Calculated properties

Experimentally, Cu3SbS3 (I-43m) has a band gap of 1.0 eV (approximate). With r2SCAN meta-GGA, we obtain for rhombohedral Cu3SbS3 [R3c] a calculated smallest valence-to-conduction band separation at the same k-point of 1.60 eV.
With HSE06 hybrid DFT, we obtain for BaAg2SiTe4 [I222] a calculated smallest valence-to-conduction band separation at the same k-point of 0.18 eV.